First-principles data

According to r²SCAN, TaNbO5 (space group No. 26) (-1.5% biaxial strain in the (001) plane) (remark: doubtful) has a hole mass (harmonic mean over directions) of 4.446 m_e.
At the r²SCAN level, HgZn2S3 (space group P3m1) (-1% biaxial strain in the (0001) plane) shows a hole mass (harmonic mean over directions) of 0.455 m_e, an energy relative to the unstrained cell of 1.632 meV/atom and a mean in-plane stress, positive in tension of -1.172 GPa.
At the GLLB-SC level, Ga6P5As (space group No. 115) (-0.5% uniaxial strain along [100]) shows a hole mass (harmonic mean over directions) of 0.228 m_e.
According to PBEsol, a sheet of BiSbTe3 (+0.5% biaxial strain in its plane) has a hole mass (harmonic mean over directions) of 0.488 m_e, an energy relative to the unstrained cell of 0.351 meV/atom and a mean in-plane stress, positive in tension of 0.362 N/m.
At the LDA level, PbO (space group No. 36) (on the lattice of SnO) shows a hole mass (harmonic mean over directions) of 1.177 m_e.
At the r²SCAN level, a 2D sheet of WMoS4 (+1% biaxial strain in its plane) shows a hole mass (harmonic mean over directions) of 1.955 m_e, an energy relative to the unstrained cell of 3.068 meV/atom and a mean in-plane stress, positive in tension of 1.768 N/m.
At the PBE level, B2 KI shows a hole mass (harmonic mean over directions) of 0.848 m_e.
At the r²SCAN level, In4AlSb5 (space group R3m) shows a hole mass (harmonic mean over directions) of 0.068 m_e.